First-principles data

Task: estimate the HISS result for sulfur replacing nitrogen in β-Si3N4 (space group P63/m) (nitrogen site having 3 silicon neighbours, mean distance 1.73 Å, excess of spin-up over spin-down worth 0 μB at charge +1 and 1 μB at charge 0) (remark: one charge is never the lowest (negative U); from an extrapolated curve; such values missed their lab check).
Answer: lattice relaxation energy in charge state 0, starting from the relaxed structure of charge state +1 2.11 eV